Computed values

Rb2USe3S (space group #71) / r²SCAN+rVV10 / electron density-of-states effective mass 6.0 m_e / electron effective density of states (Nc) at 300 K 3.7e+20 cm⁻³ / ΔE to next CB 0.00 eV / hole mass 0.88 m_e / m_h* (DOS) 1.4 m_e / N_V (300 K) 4e+19 cm⁻³
Gd3CuSiS7 (space group #173) / r2SCAN / electron density-of-states effective mass 1.1 m_e / electron effective density of states (Nc) at 300 K 3.1e+19 cm⁻³ / gap to the next-higher conduction band in the same spin channel 0.15 eV / exchange splitting between the conduction band minima of the two spin channels 0.07 eV / hole mass 1.7 m_e / m_h* (DOS) 2.0 m_e
KBaAsS4 (space group P21/m) / r²SCAN+rVV10 / electron density-of-states effective mass 1.4 m_e / electron effective density of states (Nc) at 300 K 4.2e+19 cm⁻³ / ΔE to next CB 0.29 eV / hole mass 0.98 m_e / m_h* (DOS) 3.1 m_e / N_V (300 K) 1.3e+20 cm⁻³
Sr2ZrVO6 (space group #2) / r²SCAN+U / electron density-of-states effective mass 2.0 m_e / electron effective density of states (Nc) at 300 K 7.3e+19 cm⁻³ / gap to the next-higher conduction band in the same spin channel 0.11 eV / hole mass 8.8 m_e / m_h* (DOS) 19 m_e / N_V (300 K) 2.2e+21 cm⁻³
Ba3CaCuSi6O17 (space group Ama2) / r2SCAN / electron density-of-states effective mass 9.5 m_e / electron effective density of states (Nc) at 300 K 7.4e+20 cm⁻³ / gap to the next-higher conduction band in the same spin channel 0.00 eV / exchange splitting between the conduction band minima of the two spin channels 2.16 eV / hole mass 17 m_e / m_h* (DOS) 9.1 m_e
RbKTl2O2 (space group #8) / r2SCAN / electron density-of-states effective mass 0.69 m_e / electron effective density of states (Nc) at 300 K 1.4e+19 cm⁻³ / ΔE to next CB 1.28 eV / hole mass 1.8 m_e / m_h* (DOS) 3.3 m_e / N_V (300 K) 1.5e+20 cm⁻³
Sr4Sb2S (space group #64) / r²SCAN+rVV10 / electron density-of-states effective mass 0.47 m_e / electron effective density of states (Nc) at 300 K 8e+18 cm⁻³ / ΔE to next CB 0.08 eV / hole mass 1.1 m_e / m_h* (DOS) 1.2 m_e / N_V (300 K) 3.3e+19 cm⁻³
TlPmMo2O8 (space group #126) / r2SCAN / electron density-of-states effective mass 2.2 m_e / electron effective density of states (Nc) at 300 K 8e+19 cm⁻³ / ΔE to next CB 0.00 eV / hole mass 2.4 m_e / m_h* (DOS) 4.6 m_e / N_V (300 K) 2.5e+20 cm⁻³